Computed values

| Compound | Case | Theory | Remark | Smallest bonded Ti–O distance [angstrom] | Longest Ti-O bond distance [angstrom] | Titanium–carbon bond distance to the adsorbate [angstrom] |
|---|---|---|---|---|---|---|
| clean rutile TiO2(110) | surface Ti atom (bonded to 5 O, and to C of the adsorbate; 0.9 Å below the adsorbate-free surface's top heavy atom) beside the adsorbed product of the step ZnEt2 → ZnEt* + Et*, coverage 0.87 per nm² | r²SCAN+rVV10 | the product may have lower forms | 1.92 | 2.37 | 2.07 |